Benchmark for CaSnO3 (Pnma)

Lattice thermal conductivity at 300 K: calculated: Boltzmann equation in PET-MAD, on a structure that the potential relaxed and DFT didn't, by the Boltzmann equation in a learned potential 6.9 W/(m K) | measured: 0.0327 W/(cm K), or 3.27 W/(m K) (thermal conductivity, ceramic, 318.7 K, sample density 5.08 g/cm3, water absorption 0.57%, longitudinal heat flow)